Computed values

[PBEsol ΔSCF on r²SCAN+rVV10 geometries] OH-terminated α-Al₂O₃(0001) with terminal and bridging OH densities of 5.1 and 5.1 nm⁻², respectively, Br atom (bonded to Al of the surface; accepting an H bond from O) of reacted HBr (split into Br (on Al) and H (on O)), surface coverage 0.73 nm⁻² (remark: its lab check passed, but had no case like this; other products may be lower): Br 3d5/2 binding energy (referenced to the vacuum level of the adsorbate-free surface, calibrated to one measured line) = 74.66 eV
[HSE06 ΔSCF on r²SCAN+rVV10 geometries] pristine In₀.₅Ga₀.₅As (110) facet, Br atom (bonded to In of the surface) of reacted HBr (split into Br (on In) and H (on As)), surface coverage 0.69 nm⁻² (remark: its lab check passed, but had no case like this; the alloy is an ordered stand-in; other products may be lower): Br 3d5/2 binding energy (referenced to the vacuum level of the adsorbate-free surface, calibrated to one measured line) = 72.83 eV
[HSE06 ΔSCF on r²SCAN+rVV10 geometries] clean monoclinic ZrO₂(-111) surface, Br atom (bonded to O and Zr of the surface) of reacted Br2 (split into Br (on Zr) and Br (on O and Zr)), surface coverage 0.75 nm⁻² (remark: its lab check passed, but had no case like this; other products may be lower; less sure, as electrons probably drifted into a level that the hole pulls down): Br 3d5/2 binding energy (referenced to the vacuum level of the adsorbate-free surface, calibrated to one measured line) = 76.00 eV
[PBEsol ΔSCF on r²SCAN+rVV10 geometries] Ru(0001)-(2×2) with 0.25 ML of O in hcp sites, Br atom (in Br3Ti; bonded to Ti) of reacted TiBr4 (split into Br3Ti (on O and Ru) and Br (on Ru)), surface coverage 0.99 nm⁻² (remark: its lab check passed, but had no case like this; other products may be lower): EB(Br 3d5/2) (EF = 0, calibrated to one experimental line) = 68.30 eV
[PBEsol ΔSCF on r²SCAN+rVV10 geometries] Ir(111)-(2×2)-O (θ = 1/4, fcc sites), Br atom (in Br3Ti; bonded to Ti) of reacted TiBr4 (split into Br3Ti (on Ir and O) and Br (on Ir)), surface coverage 0.98 nm⁻² (remark: its lab check passed, but had no case like this; other products may be lower): EB(Br 3d5/2) (EF = 0, calibrated to one experimental line) = 68.07 eV
[r²SCAN ΔSCF on r²SCAN+rVV10 geometries] bare Cu(100), Br atom (bonded to 4 Cu of the surface) of reacted HBr (split into Br (on Cu) and H (on Cu)), coverage 0.99 per nm² (remark: other products may be lower): EB(Br 3d5/2) (EF = 0, calibrated to one experimental line) = 69.16 eV
[HSE06 ΔSCF on r²SCAN+rVV10 geometries] α-cristobalite SiO2(101) with 4.9 single silanols per nm², Br atom (in BBr2; bonded to B; one of 2 alike) of the adsorbed product of the step O-H* + BBr3 → O-BBr2* + HBr, coverage 0.61 per nm² (remark: its lab check passed, but had no case like this; the product may have lower forms): Br 3d5/2 binding energy (referenced to the vacuum level of the adsorbate-free surface, calibrated to one measured line) = 75.87 eV